DFT results

compound & symmetry & theory & formation enthalpy [eV atom⁻¹] \\
\hline
ZrNiSi2 & P4/mmm & WC & -0.53 \\
PdAgCuIn & P3m1 & PET-OMat-S (machine-learned potential) & 0.00 \\
Co2MnMoO8 & C2/m & PBE+U & -1.55 \\
Ti2NBr & P-6m2 & PET-OMat-S (machine-learned potential) & -0.92 \\